Computed values

Calculations on Mg4Mn4Si3Ge (I4mm) (+1% uniaxial strain along [110]) with HISS (remark: not the ground state) yield a theoretical band gap of 0.00 eV. With HSE, we obtain for Ta2Nb2GeSi (P4mm, #99) a theoretical band gap of 0.00 eV.